Simulation summary

HSE06 run on LiSrBi (space group P-62m) finished: ΔE_f = -0.94 eV/atom
r²SCAN run on CsNbMoO6 (space group Ima2) finished: volume = 16.0 Å³ per atom
r²SCAN run on HfRu9 (space group Pmma) finished: ΔE_f = -0.06 eV/atom
r²SCAN run on LiHfIrSn (space group F-43m) finished: B_0 = 156 GPa
r²SCAN run on CsRu(PO4)2 (space group C2/m) finished: ΔE_f = -2.00 eV/atom
r2SCAN+U run on LiAl3Cr2O8 (space group Imm2) finished: ΔE_f = -2.92 eV/atom
HSEsol run on ZnInAlTe4 (space group I-4) finished: theoretical VBM–CBM gap = 1.88 eV
HSE06 run on RbLi2NbS4 (space group I-42m) finished: theoretical minimum direct band gap = 3.08 eV
r²SCAN run on Hf2FeSi2 (space group C2/m) finished: site magnetic moment (max.) = 1.52 μ_B, J_s = 0.00 T, absolute spin polarisation at the Fermi level = 0.0 %, E(lowest non-FM order) − E(FM) = -67 meV per magnetic atom
r²SCAN run on PaCo2Si2 (space group I4/mmm) finished: site magnetic moment (max.) = 0.73 μ_B, J_s = 0.06 T, absolute spin polarisation at the Fermi level = 35 %
r²SCAN run on BaCu2Se2 (space group I4/mmm), no spin finished: ΔE_f = -1.02 eV/atom
r²SCAN run on TlYbI3 (space group R-3) finished: volume = 48.2 Å³ per atom